First-principles data

HSE06 predicts that ZnFeRhO4 (Imma) has an ion-clamped dielectric constant of 5.23, a RI of 2.29, a n_max − n_min of 0.108, a reflectance in the transparent region below the gap of 0.153 and an electronic polarisability of 10.6 Å³ per formula unit.

r2SCAN+U gives CsMnF4 (P4/n, No. 85) (for T = 300 K) a frequency below which phonons contribute 50% of κL in 100 nm grains of 109 cm⁻¹ and a frequency below which phonons contribute 90% of κL in 100 nm grains of 563 cm⁻¹.